First-principles data

Rb2Li2ThO4 [C2/m], F atom occupying an O lattice site (4-fold site), site fraction 1/16; SOGGA (remark: doubtful: it includes the strain energy of another functional's geometry); energy of substitution: 0.87 eV
palladium diselenide [Pa-3], Al atom occupying a Pd lattice site, site fraction 1/8; r2SCAN+rVV10; energy of substitution: -0.61 eV
Ca9In3O2 [P-3m1], Ge substituting for In (site 2 of 2), 1 in 6; MS1 (remark: doubtful: it includes the strain energy of another functional's geometry); energy of substitution: -0.26 eV
rhombohedral sodium azide, C atom occupying a N lattice site (4-fold site), site fraction 1/39; BEEF-vdW (remark: doubtful: it includes the strain energy of another functional's geometry); energy of substitution: 2.57 eV
AgIn3Sn2S8 [R3m], Pb atom occupying a Sn lattice site (6-fold site), site fraction 1/4; DFT (PBEsol); energy of substitution: 0.05 eV
potassium plumbate [Cmc2_1], Sc atom occupying a Pb lattice site, site fraction 1/6; vdW-DF-cx (remark: doubtful: it includes the strain energy of another functional's geometry); energy of substitution: -5.14 eV
KHO [P2_1/c], Na atom occupying a K lattice site, site fraction 1/24; r2SCAN meta-GGA; energy of substitution: 0.27 eV
Ga2AlN2As [Imm2], In substituting for Al, 1 in 5; PET-MAD-S 1.6 (machine-learned potential); energy of substitution: 1.76 eV
FeCoPd2P2 [P-4m2], Li atom occupying a Pd lattice site, site fraction 1/8; r2SCAN meta-GGA; energy of substitution: -0.52 eV
Ru2Al3 [I4/mmm], Ta atom occupying a Ru lattice site, site fraction 1/10; DFT (PBEsol); energy of substitution: 1.75 eV
AgCuCdGeSe4 [I-4], Ga atom occupying a Cd lattice site, site fraction 1/4; HSE06 hybrid DFT (remark: doubtful: it includes the strain energy of another functional's geometry); energy of substitution: 0.92 eV
Cu2HgSnSeTe3 [Cm], S atom occupying a Se lattice site, site fraction 1/4; DFT-LDA (remark: doubtful: it includes the strain energy of another functional's geometry); energy of substitution: -0.25 eV
MgCu2SnTe4 [I-42m], Ga atom occupying a Sn lattice site, site fraction 1/4; r2SCAN+SOC; energy of substitution: -0.45 eV
beta-diniobium carbide, B atom occupying a C lattice site (site 2 of 2), site fraction 1/9; HSE06 hybrid DFT; energy of substitution: 0.99 eV
Y6As2PTe3 [P-1], Se atom occupying a Te lattice site (site 2 of 2), site fraction 1/9; r2SCAN meta-GGA; energy of substitution: -0.77 eV
mitrofanovite Pt3Te4 [R-3m], B atom occupying a Te lattice site (site 2 of 2), site fraction 1/16; r2SCAN-L; energy of substitution: 1.75 eV
cadmium diphosphide [Pna2_1], W atom occupying a Cd lattice site, site fraction 1/8; r2SCAN+rVV10; energy of substitution: 2.82 eV
RuAl6 [Cmcm], Mg substituting for Ru, 1 in 4; DFT (PBEsol); energy of substitution: 4.03 eV
Ti2NAs [P6_3/mmc], Bi atom occupying a Ti lattice site, site fraction 1/16; vdW-DF-cx (remark: doubtful: it includes the strain energy of another functional's geometry); energy of substitution: 7.04 eV
La2Pd3AgGe4 [C222], Ga atom occupying a Ge lattice site (site 1 of 3), site fraction 1/12; HSE06 hybrid DFT; energy of substitution: -0.19 eV
Y4InS2 [P2_1/m], Ga atom occupying an In lattice site, site fraction 1/4; r2SCAN-L (remark: doubtful: it includes the strain energy of another functional's geometry); energy of substitution: -0.14 eV
LaRhGa [P4/nmm], Ge atom occupying a Ga lattice site, site fraction 1/8; r2SCAN meta-GGA; energy of substitution: -0.33 eV
Zr3Zn4Se [I4/mcm], In atom occupying a Zn lattice site, site fraction 1/16; r2SCAN+SOC (remark: doubtful: it includes the strain energy of another functional's geometry); energy of substitution: 0.33 eV
MgTiF6 [R-3], Ga substituting for Ti, 1 in 4; r2SCAN meta-GGA; energy of substitution: 8.09 eV